{"compound": "non-crystalline InGaZnO4", "system": "Ga atom (bonded to 4 O; 3.54 Å from the defect) at an O vacancy (charge +2; the missing O was bonded to 1 Ga and 3 Zn; nearest metals Zn at 2.1 Å, Zn at 2.6 Å, Zn at 2.7 Å, Ga at 2.9 Å and In at 3.5 Å)", "method": "LAK on r2SCAN geometries", "remark": "such values missed their lab check; a learned potential made the glass", "NQCC C_Q for Ga-71 [MHz]": 18.4}